Calculated properties

Formula, Symmetry, Method, Computed energy gap [eV]
ordered Ba₀.₇₅Sr₀.₂₅Y₂CuO₅, #6, HSE06, 3.6
Ni₈Zn₂Sn, #12, HSE06, 0.0
SrAg₂SbCl₈, #10, r²SCAN+rVV10, 0.0
Cr₃Ga, #223, r²SCAN, 0.0
Li₃Pb₂US₆, #12, HSE06, 2.1
Tl₆CoCl₈, #166, HSE06, 3.2
C₃₄H₃₀N₄S₂, #2, HSE06, 0.8
ordered Na₀.₅Li₀.₅BaH₃, #225, HSE06, 3.1
magnesium bromide chloride, #12, r²SCAN+rVV10, 5.5
PbHClF2, P21/m, HSE06, 5.2
Na₂LaSbS₄, #74, HSE06, 2.1
Sr₄GeN₄, #14, HSE06, 1.8
KUNbO6, Pnma, HSE06, 3.9
AgHg₂AlTe₄, #121, GW (G0W0 from r²SCAN), 1.0
PuPdSn, #194, HSE06, 0.0
KSrNpO₄, #107, HSE06, 2.6